Computed values

Within GGA-PBEsol, Y substituting for Pt in A15 Nb3Pt (Pm-3n) (1 in 8) is found to have a density of states within about 0.4 eV of the Fermi level of 1.055 states/eV per atom.
Within r²SCAN, a Ti atom occupying a Sc lattice site (next to 10 Cu and 8 Ni) in Cu5Ni5Sc2 (Pmmm) (1 of 4 replaced) is found to have a density of states within about 0.4 eV of the Fermi level of 0.784 states/eV per atom.
Within DFT-LDA, the neutral H interstitial in In3Mg2Rh (Pmma) (24 atoms per supercell) is found to have a density of states within about 0.4 eV of the Fermi level of 0.317 states/eV per atom.
Within rVV10, the neutral Te vacancy (site 2 of 10) in Ta4Te10W (Cm) (45 atoms per supercell) is found to have a density of states within about 0.4 eV of the Fermi level of 0.570 states/eV per atom.
Within HSE, AgInSr (P31m) is found to have a density of states within about 0.4 eV of the Fermi level of 0.504 states/eV per atom.
An Al atom occupying a Ga lattice site in Au2GaMg (P6_3/mmc) (1 of 8 replaced) was studied in r²SCAN, where its density of states within about 0.4 eV of the Fermi level equals 0.201 states/eV per atom.
A Nb atom occupying a Ti lattice site (next to 2 Co, 4 Cu and 8 Ti) in CoCuTi2 (P4mm) (1 of 16 replaced) was studied in r²SCAN, where its density of states within about 0.4 eV of the Fermi level equals 0.804 states/eV per atom, its spin polarisation near the Fermi level equals -25.52 %, its net spin moment of the cell equals 7.917 μB and its largest spin moment on one atom equals 1.456 μB.
O substituting for F in BaRhF6 (R-3m) (5.56% O) was studied in r²SCAN (remark: doubtful: the cells may differ in a second way, such as a distortion that only some of them made, so their differences needn't come from the stated change), where its density of states within about 0.4 eV of the Fermi level equals 0.216 states/eV per atom and its spin polarisation near the Fermi level equals -78.35 %.
The neutral H interstitial in As3La8PS4 (R-3m) (32 atoms per supercell) was studied in r²SCAN, where its density of states within about 0.4 eV of the Fermi level equals 0.358 states/eV per atom.
The neutral Te vacancy in Bi2In5Te (Fmm2) (32 atoms per supercell) was studied in MS0, where its density of states within about 0.4 eV of the Fermi level equals 0.470 states/eV per atom.
A neutral Pd interstitial in Sr2Ca6IrPd (Fm-3m) (30-atom cell) was studied in OFR2, where its density of states within about 0.4 eV of the Fermi level equals 0.688 states/eV per atom.
Within optPBE-vdW, a neutral Si-on-C antisite defect (site 2 of 4) in C4SiTa4Ti3 (P3m1) (48 atoms per supercell) is found to have a density of states within about 0.4 eV of the Fermi level of 0.496 states/eV per atom.
A neutral Ga-on-Ni antisite defect in GaMgNiSr (R3m) (32 atoms per supercell) was studied in HSE, where its density of states within about 0.4 eV of the Fermi level equals 0.473 states/eV per atom.
Within vdW-DF3-opt2, an Au atom occupying an Ag lattice site (site 4 of 5) in Ag5Al7 (Pm) (1 of 10 replaced) is found to have a density of states within about 0.4 eV of the Fermi level of 0.322 states/eV per atom.
AgPd10Zn (C2/m) was studied in HSE, where its density of states within about 0.4 eV of the Fermi level equals 0.851 states/eV per atom, its highest zone-centre vibration of the computed cell equals 218.1 cm⁻¹ and its energy of mixing from Pd5Zn and Pd5Ag in the C2/m structure equals -4.090 meV/atom.
Within optPBE-vdW, the neutral B interstitial in Fe2Ni3Pt3 (Pmmm) (32 atoms per supercell) is found to have a density of states within about 0.4 eV of the Fermi level of 0.977 states/eV per atom, a spin polarisation near the Fermi level of -50.75 %, a net spin moment of the cell of 35.5 μB and a largest spin moment on one atom of 3.034 μB.
An Al atom occupying a Zn lattice site (next to 4 Hf, 4 Y and 3 Zn) in Hf3Y2Zn2 (R3m) (1 of 8 replaced) was studied in r²SCAN, where its density of states within about 0.4 eV of the Fermi level equals 0.660 states/eV per atom.
A Li atom occupying a Ga lattice site (site 1 of 3) in AuGa4Pd3Sr2 (P-4m2) (1 of 16 replaced) was studied in GGA-PBEsol, where its density of states within about 0.4 eV of the Fermi level equals 0.498 states/eV per atom.
The neutral In vacancy in Cu4InTi3 (P4/mmm) (32 atoms per supercell) was studied in r2SCAN+D3(BJ)-ATM, where its density of states within about 0.4 eV of the Fermi level equals 0.714 states/eV per atom, its spin polarisation near the Fermi level equals 13.97 %, its net spin moment of the cell equals 9.369 μB and its largest spin moment on one atom equals 0.978 μB.
Within GGA-PBEsol, a neutral Au vacancy in AuAg3 (C2/m) (36-atom cell) is found to have a density of states within about 0.4 eV of the Fermi level of 0.267 states/eV per atom.
The neutral Ti vacancy (6-fold site) in Al6Ti7 (R-3m) (52 atoms per supercell) was studied in GGA-PBEsol, where its density of states within about 0.4 eV of the Fermi level equals 0.847 states/eV per atom.
Within GGA-PBEsol, Ca2Pd3Sn2 (R3m) is found to have a density of states within about 0.4 eV of the Fermi level of 0.517 states/eV per atom.
Within DFT-LDA, a neutral Ge-on-W antisite defect in Ge2Si2TaW (P4/mmm) (24 atoms per supercell) is found to have a density of states within about 0.4 eV of the Fermi level of 0.322 states/eV per atom.
Ag2Al7Ni6Rh (I-42m) was studied in GGA-PBEsol, where its density of states within about 0.4 eV of the Fermi level equals 0.474 states/eV per atom.
A neutral Rh interstitial in Zr3RhGa5 (P31m) (27-atom cell) was studied in HISS, where its density of states within about 0.4 eV of the Fermi level equals 0.275 states/eV per atom.
Co3PtSn2U4 (Amm2) was studied in r2SCAN+SOC (remark: doubtful), where its density of states within about 0.4 eV of the Fermi level equals 1.356 states/eV per atom, its largest spin moment on one atom equals 1.629 μB and its largest orbital moment on one atom, in size equals 0.969 μB.
Within optPBE-vdW, a Se atom occupying a Sb lattice site (8-fold site) in BaSb2SnZn (Cc) (1 of 12 replaced) is found to have a density of states within about 0.4 eV of the Fermi level of 0.199 states/eV per atom.
Within r2SCAN-L, MgY4Zn2Al (R-3m) is found to have a density of states within about 0.4 eV of the Fermi level of 0.813 states/eV per atom.
Within rev-vdW-DF2, Pd substituting for Ag in Nb2MoRu4Ag (P4/mmm) (1 in 4) is found to have a density of states within about 0.4 eV of the Fermi level of 0.925 states/eV per atom.
Within vdW-DF2, a neutral Cu vacancy (next to 3 Ag and 9 Cu) in CoAgCu3 (R3m) (35-atom cell) is found to have a density of states within about 0.4 eV of the Fermi level of 0.604 states/eV per atom, a spin polarisation near the Fermi level of -47.47 %, a net spin moment of the cell of 9.948 μB and a largest spin moment on one atom of 1.502 μB.
Within r²SCAN, the neutral Co vacancy in CoFe2Ge (P4/mmm) (32 atoms per supercell) is found to have a density of states within about 0.4 eV of the Fermi level of 0.626 states/eV per atom, a spin polarisation near the Fermi level of -38.75 %, a net spin moment of the cell of 55.99 μB and a largest spin moment on one atom of 2.894 μB.
A Cd atom occupying a Sn lattice site in ζ-Cu10Sn3 (P6_3/m) (1 of 6 replaced) was studied in r2SCAN+rVV10 (remark: doubtful), where its density of states within about 0.4 eV of the Fermi level equals 0.212 states/eV per atom.